First-principles data

Si2N2O in Cmc21, vanadium (V, which isn't a vacancy) on Si's site, charge -1, spin 1, about C1 symmetry, nucleus: V with 1 O at 1.81 Å and 3 N at 1.92 to 1.95 Å, part of the defect and with the most spin
functional: PBEsol on HSE06 geometries
remark: transition-metal guests' couplings missed their lab check; the orbital term is left out, and may be large
isotropic hyperfine constant a_iso of vanadium-51: -85.9 MHz
⁵¹V anisotropic hyperfine coupling constant b (A_∥ = A_iso + 2b): -31.3 MHz